Computed values

WC predicts that NiOsAl2 (P4/mmm, #123) (remark: doubtful: it includes the strain energy of another functional's geometry) has an enthalpy of mixing ΔH_mix from the Pm-3m end members OsAl and NiAl of -46.17 meV/atom.